Calculated properties

r2SCAN meta-GGA predicts that the Cl_S-Mo_W complex in 2H-tungsten disulfide (P6₃/mmc) (2H, expt. lattice, +1 charge state) has a Bader charge of S (mean over 3 atoms 2.5 Å from the defect's centre) of -0.65 e, a Bader charge of W (mean over 2 atoms 2.6 Å from the defect's centre) of 1.36 e, a Bader charge of W (mean over 2 atoms 3.4 Å from the defect's centre) of 1.36 e, a Bader charge of S (mean over 3 atoms 3.4 Å from the defect's centre) of -0.64 e, a Bader charge of W (mean over 2 atoms 4.0 Å from the defect's centre) of 1.37 e and a Bader charge of S (mean over 4 atoms 4.1 Å from the defect's centre) of -0.66 e.